F on O's site in amorphous InGaZnO4 of low density (5.24 g/cm³), mean over sites by HISS (remark: a learned potential made the glass; not checked against measurements) → reaction energy for filling the oxygen vacancy with ½F2 (charge state 0 → +1, Fermi level at the CBM, negative if favorable) -4.29 eV, reaction energy for filling the oxygen vacancy with ½F2 (charge state +2 → +1, Fermi level at the CBM, negative if favorable) -5.32 eV
N-for-O substitution in amorphous In-Zn oxide with 1 In to every 1 Zn, at an O position whose bonds measured 1.86 and 1.88 Å to Zn and 2.07 Å to In before the defect was introduced by HSE (remark: a learned potential made the glass; not checked against measurements, and a related check on crystals missed; one site in one model) → reaction energy for filling the oxygen vacancy with ½N2 (charge state 0 → -1, Fermi level at the CBM, negative if favorable) 1.04 eV, reaction energy for filling the oxygen vacancy with ½N2 (charge state +2 → -1, Fermi level at the CBM, negative if favorable) 0.22 eV
Cl-for-O substitution in amorphous Ga-Zn oxide with 1 Ga to every 5 Zn, O site, d(O–Zn) = 1.90, 1.95, 1.99, 2.06 Å in the pristine structure by r²SCAN (remark: a learned potential made the glass; not checked against measurements; one site in one model) → reaction energy for filling the oxygen vacancy with ½Cl2 (charge state 0 → +1, Fermi level at the CBM, negative if favorable) -2.46 eV, reaction energy for filling the oxygen vacancy with ½Cl2 (charge state +2 → +1, Fermi level at the CBM, negative if favorable) -2.51 eV
F-for-O substitution in amorphous In-Zn oxide with 1 In to every 5 Zn, site mean by HSE06 (relaxed in HSE06) (remark: a learned potential made the glass; not checked against measurements; the sites that gave a value needn't be typical) → reaction energy for filling the oxygen vacancy with ½F2 (charge state 0 → +1, Fermi level at the CBM, negative if favorable) -4.61 eV, reaction energy for filling the oxygen vacancy with ½F2 (charge state +2 → +1, Fermi level at the CBM, negative if favorable) -4.25 eV
nitrogen substituting for oxygen in amorphous indium gallium zinc oxide (In:Ga:Zn = 2:1:1), O site with Zn–O = 1.97 Å and In–O = 2.16, 2.18, 2.26 Å before defect formation by HISS (remark: a learned potential made the glass; not checked against measurements, and a related check on crystals missed; one site in one model) → reaction energy for filling the oxygen vacancy with ½N2 (charge state 0 → -1, Fermi level at the CBM, negative if favorable) -0.11 eV, reaction energy for filling the oxygen vacancy with ½N2 (charge state +2 → -1, Fermi level at the CBM, negative if favorable) -0.38 eV
Cl-for-O substitution in amorphous In-Zn oxide with 2 In to every 1 Zn, at an O site originally bonded to Zn at 1.87 Å, In at 2.04 Å, Zn at 2.05 Å by HSE06 (relaxed in HSE06) (remark: a learned potential made the glass; not checked against measurements; one site in one model) → reaction energy for filling the oxygen vacancy with ½Cl2 (charge state 0 → +1, Fermi level at the CBM, negative if favorable) -1.66 eV, reaction energy for filling the oxygen vacancy with ½Cl2 (charge state +2 → +1, Fermi level at the CBM, negative if favorable) -2.57 eV
N-for-O substitution in amorphous Ga-Zn oxide with 1 Ga to every 1 Zn, at an O position whose bonds measured 1.80 and 1.83 Å to Ga and 1.95 Å to Zn before the defect was introduced by r²SCAN (remark: a learned potential made the glass; not checked against measurements, and a related check on crystals missed; one site in one model) → reaction energy for filling the oxygen vacancy with ½N2 (charge state 0 → -1, Fermi level at the CBM, negative if favorable) 0.42 eV, reaction energy for filling the oxygen vacancy with ½N2 (charge state +2 → -1, Fermi level at the CBM, negative if favorable) -0.43 eV
fluorine substituting for oxygen in amorphous indium gallium zinc oxide (In:Ga:Zn = 3:1:2), O site with bonds of 1.85 Å to Ga, 2.02 and 2.05 Å to Zn and 2.11 Å to In before substitution by HSE (remark: a learned potential made the glass; not checked against measurements; one site in one model) → reaction energy for filling the oxygen vacancy with ½F2 (charge state 0 → +1, Fermi level at the CBM, negative if favorable) -3.95 eV, reaction energy for filling the oxygen vacancy with ½F2 (charge state +2 → +1, Fermi level at the CBM, negative if favorable) -3.35 eV
fluorine substituting for oxygen in amorphous indium gallium zinc oxide (In:Ga:Zn = 1:4:1), at an O site with original Ga–O bond lengths of 1.81, 1.93 and 1.94 Å by DD-PBE0 (remark: a learned potential made the glass; not checked against measurements; one site in one model) → reaction energy for filling the oxygen vacancy with ½F2 (charge state 0 → +1, Fermi level at the CBM, negative if favorable) -3.96 eV, reaction energy for filling the oxygen vacancy with ½F2 (charge state +2 → +1, Fermi level at the CBM, negative if favorable) -5.82 eV
F-for-O substitution in amorphous In-Zn oxide with 1 In to every 2 Zn, O site originally coordinated by two Zn at 2.02 and 2.04 Å and two In at 2.09 and 2.16 Å by HSE06 (relaxed in HSE06) (remark: a learned potential made the glass; not checked against measurements; one site in one model) → reaction energy for filling the oxygen vacancy with ½F2 (charge state 0 → +1, Fermi level at the CBM, negative if favorable) -4.56 eV, reaction energy for filling the oxygen vacancy with ½F2 (charge state +2 → +1, Fermi level at the CBM, negative if favorable) -4.12 eV
chlorine substituting for oxygen in amorphous indium gallium zinc oxide (In:Ga:Zn = 3:2:1), O site, original bond lengths Ga–O 1.88 Å, Zn–O 1.98 Å, In–O 2.36 and 2.58 Å by r²SCAN (remark: a learned potential made the glass; not checked against measurements; one site in one model) → reaction energy for filling the oxygen vacancy with ½Cl2 (charge state 0 → +1, Fermi level at the CBM, negative if favorable) -3.22 eV, reaction energy for filling the oxygen vacancy with ½Cl2 (charge state +2 → +1, Fermi level at the CBM, negative if favorable) -2.88 eV
Cl-for-O substitution in amorphous In-Ga oxide with 3 In to every 1 Ga, O site originally coordinated by two Ga at 1.89 and 1.98 Å and two In at 2.15 and 2.45 Å by r²SCAN (remark: a learned potential made the glass; not checked against measurements; one site in one model) → reaction energy for filling the oxygen vacancy with ½Cl2 (charge state 0 → +1, Fermi level at the CBM, negative if favorable) -2.31 eV, reaction energy for filling the oxygen vacancy with ½Cl2 (charge state +2 → +1, Fermi level at the CBM, negative if favorable) -0.42 eV
N on O's site in amorphous In-Ga oxide (In:Ga = 1:5), at an O site originally bonded to Ga at 1.83 Å, Ga at 1.95 Å, Ga at 1.95 Å by r²SCAN (remark: a learned potential made the glass; not checked against measurements, and a related check on crystals missed; one site in one model) → reaction energy for filling the oxygen vacancy with ½N2 (charge state 0 → -1, Fermi level at the CBM, negative if favorable) -0.20 eV, reaction energy for filling the oxygen vacancy with ½N2 (charge state +2 → -1, Fermi level at the CBM, negative if favorable) 0.24 eV
Cl on O's site in amorphous In-Ga-Zn oxide (In:Ga:Zn = 10:1:1), at an O site originally bonded to In at 2.15 Å, In at 2.15 Å, In at 2.21 Å, In at 2.21 Å by HSE (remark: a learned potential made the glass; not checked against measurements; one site in one model) → reaction energy for filling the oxygen vacancy with ½Cl2 (charge state 0 → +1, Fermi level at the CBM, negative if favorable) -1.06 eV, reaction energy for filling the oxygen vacancy with ½Cl2 (charge state +2 → +1, Fermi level at the CBM, negative if favorable) -1.36 eV
nitrogen substituting for oxygen in amorphous indium gallium zinc oxide (In:Ga:Zn = 2:1:2), at an O position whose bonds measured 1.78 and 1.91 Å to Ga and 2.15 Å to In before the defect was introduced by DD-PBE0 (remark: a learned potential made the glass; not checked against measurements, and a related check on crystals missed; one site in one model) → reaction energy for filling the oxygen vacancy with ½N2 (charge state 0 → -1, Fermi level at the CBM, negative if favorable) 0.95 eV, reaction energy for filling the oxygen vacancy with ½N2 (charge state +2 → -1, Fermi level at the CBM, negative if favorable) 0.62 eV
N on O's site in amorphous In-Zn oxide (In:Zn = 1:3), at an O site originally bonded to Zn at 1.93 Å, Zn at 2.02 Å, Zn at 2.03 Å, In at 2.11 Å by HISS (remark: a learned potential made the glass; not checked against measurements, and a related check on crystals missed; one site in one model) → reaction energy for filling the oxygen vacancy with ½N2 (charge state 0 → -1, Fermi level at the CBM, negative if favorable) -0.48 eV, reaction energy for filling the oxygen vacancy with ½N2 (charge state +2 → -1, Fermi level at the CBM, negative if favorable) -1.48 eV
F on O's site in amorphous Ga-Zn oxide (Ga:Zn = 5:1), at an O site originally bonded to Ga at 1.79 Å, Ga at 1.88 Å, Ga at 1.91 Å by HSE06 (relaxed in HSE06) (remark: a learned potential made the glass; not checked against measurements; one site in one model) → reaction energy for filling the oxygen vacancy with ½F2 (charge state 0 → +1, Fermi level at the CBM, negative if favorable) -2.10 eV
fluorine substituting for oxygen in amorphous indium gallium zinc oxide (In:Ga:Zn = 4:2:3), O site originally coordinated by two Ga at 1.89 and 1.92 Å and two In at 2.29 and 2.30 Å by r²SCAN (remark: a learned potential made the glass; not checked against measurements; one site in one model) → reaction energy for filling the oxygen vacancy with ½F2 (charge state 0 → +1, Fermi level at the CBM, negative if favorable) -5.12 eV, reaction energy for filling the oxygen vacancy with ½F2 (charge state +2 → +1, Fermi level at the CBM, negative if favorable) -3.97 eV
N on O's site in amorphous Ga2O3, at an O site originally bonded to Ga at 1.82 Å, Ga at 1.84 Å, Ga at 1.89 Å by DD-PBE0 (remark: a learned potential made the glass; not checked against measurements, and a related check on crystals missed; one site in one model) → reaction energy for filling the oxygen vacancy with ½N2 (charge state 0 → -1, Fermi level at the CBM, negative if favorable) -1.49 eV, reaction energy for filling the oxygen vacancy with ½N2 (charge state +2 → -1, Fermi level at the CBM, negative if favorable) -3.78 eV
chlorine substituting for oxygen in amorphous indium gallium zinc oxide (In:Ga:Zn = 3:1:1), at an O site with original In–O bond lengths of 2.06, 2.06 and 2.17 Å by HISS (remark: a learned potential made the glass; not checked against measurements; one site in one model) → reaction energy for filling the oxygen vacancy with ½Cl2 (charge state 0 → +1, Fermi level at the CBM, negative if favorable) -1.74 eV, reaction energy for filling the oxygen vacancy with ½Cl2 (charge state +2 → +1, Fermi level at the CBM, negative if favorable) -2.82 eV
N on O's site in amorphous In-Ga-Zn oxide (In:Ga:Zn = 4:1:1), mean over sites by HSE06 (relaxed in HSE06) (remark: a learned potential made the glass; not checked against measurements, and a related check on crystals missed; only 7 of 14 sites gave a value; the sites that gave a value needn't be typical) → reaction energy for filling the oxygen vacancy with ½N2 (charge state 0 → -1, Fermi level at the CBM, negative if favorable) 1.04 eV
chlorine substituting for oxygen in amorphous indium gallium zinc oxide (In:Ga:Zn = 1:2:1), oxygen site, nearest neighbors in the defect-free cell: Zn 1.99 Å, In 2.16 Å, Ga 2.18 Å, In 2.23 Å by DD-PBE0 (remark: a learned potential made the glass; not checked against measurements; one site in one model) → reaction energy for filling the oxygen vacancy with ½Cl2 (charge state 0 → +1, Fermi level at the CBM, negative if favorable) -1.21 eV, reaction energy for filling the oxygen vacancy with ½Cl2 (charge state +2 → +1, Fermi level at the CBM, negative if favorable) -2.86 eV
fluorine substituting for oxygen in amorphous indium gallium zinc oxide (In:Ga:Zn = 2:3:1), where the host O had one 1.83 Å bond to Ga and two bonds to In of 2.01 and 2.33 Å by HISS (remark: a learned potential made the glass; not checked against measurements; one site in one model) → reaction energy for filling the oxygen vacancy with ½F2 (charge state 0 → +1, Fermi level at the CBM, negative if favorable) -3.26 eV, reaction energy for filling the oxygen vacancy with ½F2 (charge state +2 → +1, Fermi level at the CBM, negative if favorable) -5.72 eV
chlorine substituting for oxygen in amorphous indium gallium zinc oxide (In:Ga:Zn = 1:3:6), O site, d(O–Zn) = 1.93, 1.98, 2.00, 2.11 Å in the pristine structure by HISS (remark: a learned potential made the glass; not checked against measurements; one site in one model) → reaction energy for filling the oxygen vacancy with ½Cl2 (charge state 0 → +1, Fermi level at the CBM, negative if favorable) -2.40 eV, reaction energy for filling the oxygen vacancy with ½Cl2 (charge state +2 → +1, Fermi level at the CBM, negative if favorable) -4.19 eV